a single S adatom on Co(0001) / transition-state theory on r2SCAN+rVV10 with RPBE's prefactor (remark: this method missed its lab check on barriers) / adatom hop rate per path along the easy diffusion direction at 25 °C 1.3e+10 s⁻¹ / adatom hop rate per path along the easy diffusion direction at 100 °C 4.1e+10 s⁻¹ / adatom hop rate per path along the easy diffusion direction at 250 °C 1.5e+11 s⁻¹
C2H5* → CH3CH* + H* on Ni/Si-terminated NiSi(111) / rev-vdW-DF2 (remark: the barrier may be too low, as DFT didn't follow the whole path) / transition-state C–H bond length for the bond being broken 1.87 angstrom / rigid-slab imaginary frequency at the first-order saddle point, given as a positive number 587 cm-1 / q_Bader(ads) at the TS -0.94 e / ΔZPE‡ (forward) -0.16 eV
non-crystalline SiO2 with 4.1 surface OH groups per square nanometer, bis(cyclopentadienyl)dimethylhafnium adsorbed on a full inhibitor layer of bis(dimethylamino)dimethylsilane (bound by SiMe2(NMe2)2 + H* → SiC4H12N* + C2H7N; 2.1 per nm²), less one molecule per cell,, 1.45 nm² cell / transition-state theory on r2SCAN+rVV10 (remark: not checked against measurements; one patch of a glass that a learned potential made; the reference layer relaxed to a lower form; the slab has a lower form; with estimated vibrations) / Arrhenius E_des for intact molecular desorption at 250 °C 0.71 eV / log₁₀ of the Arrhenius prefactor for desorption of the intact molecule, in s⁻¹, at 250 °C 17.8 / log10(k_des/s⁻¹) for molecular desorption at 150 °C 9.3 / log10(k_des/s⁻¹) for molecular desorption at 250 °C 11.0 / log10(k_des/s⁻¹) for molecular desorption at 350 °C 12.1
Pca2_1 HfO2 (001) slab in vacuum (4 cation layers), polar axis c, 1×2 cell, with 1 × (O²⁻ added on the positive face and O²⁻ taken off on the negative face) per 52 Å² cell, faces named by its polarization as cut / one-shot HSE06 on r2SCAN+rVV10 orbitals and geometries (remark: not checked against measurements; the film left that phase as it relaxed, and what it became depends on the search; rough, as the bare film leaves this phase) / total-energy difference from the pristine slab per charge pair introduced at the surfaces (negative = stabilizing) 0.633 eV
gaseous TiF4(C2H4), name: (ethylene)tetrafluorotitanium / binary-encounter-Bethe (BEB) theory on Hartree-Fock orbitals with an ωB97M-V threshold (remark: not checked against measurements; Hartree-Fock's electronic state may differ from DFT's) / total electron ionization (EI) cross-section maximum 10.7 Å² / electron kinetic energy at the ionisation cross-section peak (E_peak) 106 eV
NTa2 (space group P-3m1), randomly distributed substitutional Cu on Ta sites, 3.0 per 100 lattice sites, or 5% of the Ta sites, atoms at rest, averaged over directions / LDA + Kubo-Greenwood on PBEsol geometries (remark: not checked against measurements) / electrical resistivity in the T → 0 limit 52.8 micro-ohm cm / specific residual resistivity of the defects ρ0/c 17 μΩ cm per % of sites
interstitial O2 in a-InGaZnO with In:Ga:Zn = 3:1:2, at a site beside a void where it rests at charge 0 as a triplet O2 molecule, with O bonded to In at 2.64 Å, and O bonded to In at 2.53 Å, In at 2.59 Å, Fermi level at the conduction band minimum, against O2 gas / HISS (remark: a learned potential made the glass; not checked against measurements, and a related check on crystals missed; without dispersion; one site in one model) / defect formation energy, q = 0 2.15 eV / defect formation energy, q = -1 0.39 eV / defect formation energy, q = -2 -0.83 eV
zincblende GeSi (space group F-43m), Al dopant on a Ge site (AlGe), ordered model, charge -1, no free-carrier scattering, 1e20 defects/cm³, 300 K, relaxation-time approximation / PBEsol (partly with r2SCAN force constants) + T-matrix and Boltzmann transport (remark: the same calculation in r2SCAN missed its lab check on dopants that give free carriers; the real, disordered material conducts heat much less well) / frequency below which phonons contribute 50% of κL 1.7 THz / mean free path below which phonons carry 50% of the heat 840 nm